Simulation summary

According to r2SCAN+rVV10, C10H10O2 (P-1) has a CBM effective mass of 5.30 m_e.

According to DFT (r2SCAN), Bi<sub>3</sub>O<sub>4</sub>F (C2/c, no. 15) has a CBM effective mass of 0.62 m_e.